Simulation summary

SrAgVO$_{4}$ [#11], zinc-on-silver substitution (Zn$_{Ag}$), on 1 of 4 sublattice sites by MS1 (remark: doubtful: it includes the strain energy of another functional's geometry) -> substitution energy E$_{sub}$ -0.31 eV
YCuAs2 [I4/mmm], (100) surface, 9.6 Å film by GAM (remark: doubtful: it includes the strain energy of another functional's geometry) -> γ$_{surf}$ 0.91 J m⁻²
TaW$_{3}$Mo$_{4}$ [#47], neutral tungsten vacancy (VW) (site 1 of 2), 32-atom supercell by PBEsol -> electronic density of states near the Fermi level (within about 0.4 eV) 0.591 states/eV per atom
TaRu$_{3}$Al$_{2}$ [#123], hafnium-on-tantalum substitution (HfTa), on 1 of 4 sublattice sites by LDA (remark: doubtful: it includes the strain energy of another functional's geometry) -> substitution energy E$_{sub}$ -0.31 eV
Ag2HgGeSe3Te [Cm], (010) surface, 12.6 Å film by MS0 -> electron affinity χ 4.95 eV
chalcopyrite MgSnSb$_{2}$ by LDA (remark: doubtful: the gap is so narrow that the bands may be inverted) -> m$_{e}$* 0.03 m_0
TiIrPdCu [#216], cobalt-on-iridium substitution (CoIr), on 1 of 8 sublattice sites by LDA -> electronic density of states near the Fermi level (within about 0.4 eV) 0.417 states/eV per atom, total spin moment per cell 0.003 μB, largest local magnetic moment (spin contribution) 0.001 μB
W$_{3}$MoCr$_{2}$(110) [#123], 4.3 Å thick layer by PBEsol -> work function Φ 4.66 eV
La$_{2}$Au$_{4}$AgGe$_{3}$ [#115], neutral germanium on the gold site (GeAu) (site 2 of 3), supercell size: 30 atoms, reference: pure elements by PET-OMat-S (machine-learned potential) -> E$_{f}$ 0.75 eV
rock-salt indium mononitride [#225], neutral cobalt at an interstitial site (Co$_{i}$), 32-atom supercell by r2SCAN -> maximum change in position of a host atom 0.334 Å
In3Al2N2P3 [Imm2], (010) surface, 5.8 Å film by r2SCAN -> γ$_{surf}$ 1.09 J m⁻²
CaMgAl [P-62m], (10-10) surface, 20.3 Å film by HSE06 (remark: doubtful: it includes the strain energy of another functional's geometry) -> γ$_{surf}$ 0.94 J m⁻²
Sc3Ga2N5, (001) film, about 8 Å thick ({110} on the underlying cubic axes) by MVS -> electron affinity χ 2.79 eV
MnCo$_{8}$(001) [#139], 6.9 Å thick layer by HSE06 -> calculated VBM–CBM gap 0.00 eV
BeCu$_{2}$Cl$_{4}$ [#121], neutral chlorine vacancy (VCl), supercell size: 35 atoms, reference: pure elements by r²SCAN+D4 (remark: doubtful: it includes the strain energy of another functional's geometry) -> E$_{f}$ 4.25 eV
BaScAgS$_{2}$Se(110) [#63], 7.7 Å thick layer by r2SCAN -> valence band maximum below the vacuum level 4.72 eV
V5Pd7 [C2/m], (100) surface, 12.2 Å film by optB88-vdW -> electronic density of states near the Fermi level (within about 0.2 eV) 1.155 states/eV per atom
inverse Heusler Fe2CoSi [F-43m], neutral Si vacancy, 32-atom cell, from the pure elements by mBEEF (remark: doubtful: it includes the strain energy of another functional's geometry) -> E$_{f}$ 4.19 eV
γ′-tetracobalt nitride, phosphorus-on-nitrogen substitution (PN), on 1 of 8 sublattice sites by rMS-RPBEl (remark: doubtful: it includes the strain energy of another functional's geometry) -> substitution energy E$_{sub}$ 0.80 eV
Zn$_{3}$Cd$_{3}$S$_{2}$SeTe$_{3}$ [#8] by HSE06 -> ρ$_{calc}$ 5.304 g/cm3, average nearest-neighbor distance ⟨d$_{NN}$⟩ 2.526 Å, unit cell dimension a 14.21 Å, b-axis lattice constant 4.269 Å, unit-cell parameter c 12.07 Å, cell angle beta (conventional cell) 115.1 °
AlO₃Ti [Pnma] by WC -> calculated VBM–CBM gap 0.00 eV
orthorhombic platinum monosilicide [#62] by HSE06 -> electronic density of states near the Fermi level (within about 0.4 eV) 0.185 states/eV per atom
BaPd2Au4 [I4/mmm] by BEEF-vdW -> electronic density of states near the Fermi level (within about 0.2 eV) 0.343 states/eV per atom
Rh$_{2}$In$_{5}$(110) [#12], 11.1 Å thick layer by r2SCAN -> electronic density of states near the Fermi level (within about 0.2 eV) 0.433 states/eV per atom